With HSE06 ΔSCF on r2SCAN+rVV10 geometries, we obtain for a surface Si atom (bonded to 3 Si, and to Al of the adsorbate; 0.2 Å below the adsorbate-free surface's top heavy atom) beside reacted AlMe2(OiPr) (split into C4H10AlO (on Si) and CH3 (on Si)) on p(2×2) asymmetric-dimer reconstruction of clean Si(100) (adsorption density 0.85 nm⁻²) (remark: its lab check passed, but had no case like this; other products may be lower) a core-level Si 2p3/2 binding energy (from the vacuum level of the adsorbate-free surface, calibrated to one measured line) of 104.37 eV and a core-level Si 2p3/2 binding-energy shift (relative to the substrate's own line) of 0.08 eV.